DFT-HSE06 run on Zn2Sn2As3Sb (C2), -1.6% biaxial strain in the (001) plane finished: volume = 26.4 Å³ per atom
OFR2 run on tetragonal CuNiCo (I4mm, #107) finished: volume = 10.7 Å³ per atom
DFT-r2SCAN run on tetragonal Al2RhNb (P4/mmm, #123) finished: volume = 14.9 Å³ per atom
MACE-MPA-0 (machine-learned potential) run on orthorhombic Ge3N2O3 (Cmcm, #63) finished: volume = 11.2 Å³ per atom
DFT-r2SCAN run on Sc4AsP2Bi (P2/m) finished: volume = 21.1 Å³ per atom
DFT-PBEsol run on orthorhombic Sr2BaO3 (Immm, #71) finished: volume = 19.1 Å³ per atom
DFT-HSE06 run on KNaAg2C4N4 (P2/m), at 4 GPa finished: volume = 16.5 Å³ per atom
DFT-HSE06 run on monoclinic ZnHg2CdS4 (Cm, #8) finished: volume = 24.2 Å³ per atom